crystal, space group, method, result
ZrCl4, C2/m, r2SCAN+rVV10, "lowest optic-mode frequency ω_opt,min 50 cm-1; highest Γ-point phonon frequency including LO–TO splitting 420 cm-1"
Sc2PbSe4, Pnma, r2SCAN+rVV10, "lowest optic-mode frequency ω_opt,min 26 cm-1; highest Γ-point phonon frequency including LO–TO splitting 298 cm-1"
YPrCl6, P-6, r2SCAN+rVV10, "lowest optic-mode frequency ω_opt,min 98 cm-1; lowest polar phonon frequency 167 cm-1; wavenumber span over which the real part of the dielectric function ε1 is negative, within 30 to 330 cm⁻¹ 82 cm-1"
HgBaO2, Pnnm, r2SCAN+rVV10, "lowest optic-mode frequency ω_opt,min -21 cm-1; highest Γ-point phonon frequency including LO–TO splitting 648 cm-1"
Be(N3)Cl, P2/c, r2SCAN+rVV10, "lowest optic-mode frequency ω_opt,min 53 cm-1; highest Γ-point phonon frequency including LO–TO splitting 2447 cm-1; summed width of the hyperbolic frequency windows 423 cm-1; lowest polar phonon frequency 228 cm-1"
PbI2, Pnma, r2SCAN+rVV10, "lowest optic-mode frequency ω_opt,min 24 cm-1; highest phonon frequency 117 cm-1"
ordered TaO2I0.5Cl0.5, Amm2, r2SCAN+rVV10, "lowest optic-mode frequency ω_opt,min 49 cm-1; highest Γ-point phonon frequency including LO–TO splitting 851 cm-1; summed width of the hyperbolic frequency windows 541 cm-1"
ordered KTe0.5Se1.5, Pnma, r2SCAN+rVV10, "lowest optic-mode frequency ω_opt,min -32 cm-1; highest Γ-point phonon frequency including LO–TO splitting 255 cm-1"
GeBrCl, Pnma, r2SCAN+rVV10, "lowest optic-mode frequency ω_opt,min -19 cm-1; highest Γ-point phonon frequency including LO–TO splitting 266 cm-1"
ULi4O5, I4/m, r2SCAN+rVV10, "lowest optic-mode frequency ω_opt,min 189 cm-1; highest Γ-point phonon frequency including LO–TO splitting 773 cm-1; summed width of the hyperbolic frequency windows 346 cm-1; lowest polar phonon frequency 189 cm-1"
NbO2I, P21/m, r2SCAN+rVV10, "lowest optic-mode frequency ω_opt,min 50 cm-1; highest Γ-point phonon frequency including LO–TO splitting 849 cm-1"
BiAcBr6, P-6, r2SCAN+rVV10, "lowest optic-mode frequency ω_opt,min -48 cm-1; highest phonon frequency 162 cm-1"